DFT results

perovskite SrZrO3 with 1 Zr replaced by Ta and 1 O by N in a supercell of 8 formula units, lowest arrangement found, stress-free, space group P1, pseudocubic axes a ≤ b ≤ c | PBEsol on r2SCAN+rVV10 geometries (remark: not checked against measurements) | a-axis Born effective charge averaged over the Sr atoms 2.47 e | average Z*bb(Sr) 2.51 e | average Born effective charge of Sr along the c axis 2.52 e | a-axis Born effective charge averaged over the Zr atoms 6.00 e | average Z*bb(Zr) 5.99 e | average Born effective charge of Zr along the c axis 6.10 e
Sr5Ti4O13 in the Ruddlesden-Popper structure with lanthanum and sodium dopants on strontium sites (1 La and 1 Na in 2 formula units), lowest arrangement found, stress-free, space group P1, the ideal Ruddlesden-Popper cell's axes a ≤ b | PBEsol on r2SCAN+rVV10 geometries (remark: not checked against measurements) | a-axis Born effective charge averaged over the Sr atoms 2.47 e | average Z*bb(Sr) 2.47 e | average Born effective charge of Sr along the c axis 2.71 e | a-axis Born effective charge averaged over the La atoms 4.19 e | average Z*bb(La) 4.18 e | average Born effective charge of La along the c axis 3.71 e